compound & space group & case & functional & remark & result \\
\hline
Mg3Cd3As4 & P-42m & at the lattice parameters of Mg3Cd3P4 & PBE0 & - & calculated minimum direct band gap 1.618 eV \\
Cs2SrV4O12 & P4/mmm & pressurized to 1.5 GPa & DFT-PBEsol & without LO-TO splitting & highest Γ-point phonon frequency 1003 1/cm \\